A (001)-oriented surface of Ti2ZnN (space group Cmcm) (d_slab = 8.3 Å) was studied in LDA, where its electronic density of states near the Fermi level (within about 0.2 eV) equals 0.726 states/eV per atom.
Within r2SCAN+D3(BJ), Bi substituting for Se (site 3 of 4) in TaMo3Se8 (space group P-6m2) (12.5% Bi) is found to have an electronic density of states near the Fermi level (within about 0.4 eV) of 0.333 states/eV per atom.